crystal & theory & remark & relative energy of substitutional F, referenced to the most stable F state there [eV] & energy of substitutional F paired with an Cu-site vacancy, relative to the lowest-energy F state there [eV] & E(F_i) − E(most stable F state there) [eV] \\
\hline
F grain-boundary diffusion in fcc Cu along the Σ5 (310)[001] symmetric tilt boundary & r2SCAN & this method missed its lab check & 0.00 & 0.49 & 0.19 \\